MnPt2Pd6 in No. 12 by MACE-MPA-0 (machine-learned potential) (remark: not the ground state) → E_f -0.15 eV/atom
ScGaO3 in P63cm by PBEsol → E_f -2.82 eV/atom
In5Al2N3As4 in No. 160 by PET-OMat-S (machine-learned potential) → E_f -0.03 eV/atom
Li3Zn5Ag6 in No. 38 by revTPSS (remark: doubtful: it includes the strain energy of another functional's geometry) → E_f -0.12 eV/atom
MgLa2Pt2Al3 in No. 8 by PBEsol → E_f -0.84 eV/atom
Hf3ZnGa3 in No. 12 by PBEsol → E_f -0.50 eV/atom
V4Cu3Ni in No. 42 by PBEsol → E_f 0.03 eV/atom
Li2Ga2SeTe3 in No. 5 by AM05 → E_f -0.66 eV/atom